Calculated properties

the gas-phase protolysis AlH(CH3)2 + CH3C(O)OH → Al(CH3C(O)O)(CH3)2 + H2; transition-state theory with Eckart tunneling on r2SCAN-D4//ωB97X-D3(BJ) (remark: the same calculation in ωB97M-V missed its lab check on rates; in ωB97M-V at 300 °C it's limited by collisions, so only an upper bound; overstated, as the saddle lies below the reactants); log₁₀[k∞(100 °C)/(cm³ molec⁻¹ s⁻¹)]: -9.4; log₁₀[k∞(200 °C)/(cm³ molec⁻¹ s⁻¹)]: -9.3; log₁₀[k∞(300 °C)/(cm³ molec⁻¹ s⁻¹)]: -9.3; log₁₀[k∞(400 °C)/(cm³ molec⁻¹ s⁻¹)]: -9.3
rearranged form of fluorinated α-Al2O3(1-102), with terminal F and bridging F, after replacing 1.6 O per nm² by 2 F each, reaction O(surface) + 2 HF(g) → 2 F(surface) + H2O(g), cell area 1.22 nm²; r2SCAN+rVV10 (remark: not checked against measurements; a rebuilt layer, which a real surface needn't reach); average reaction energy from zero to this coverage: -1.91 eV; average reaction energy from 0.8 per nm² to this coverage: -1.98 eV
uncoated rutile-phase TiO2(110), ordered monolayer of the alcohol C10H5F17O (R-OH → RO* + H*, R = 1H,1H,2H,2H-perfluorodecyl, H* on a surface anion), 2-molecule cell, 2.09 molecules/nm²; rev-vdW-DF2 (remark: sensitive to the slab's thickness); total number of gauche linkages in the tails: 0 per cell; mean count of surface attachment bonds: 1 per molecule; bond length ⟨r(O_mol–Ti_surf)⟩: 1.80 Å
H loss from adsorbed SiH3N(CH3)2 to give SiH2N(CH3)2* and H* on the Ni/Si termination of NiSi(111) after preadsorption of 2.6 PF3/nm², A = 1.16 nm²; harmonic transition-state theory on optB88-vdW//rev-vdW-DF2 (remark: the same calculation in rev-vdW-DF2 missed its lab check on clean surfaces' barriers; the saddle has no imaginary mode on a rigid slab; the layer rearranges into a higher form than its reference, and a lower one may exist; may be too fast, as any rise to the separated fragments isn't counted); log10 of the reactive uptake coefficient at 300 °C, excluding site blocking by the layer: -0.6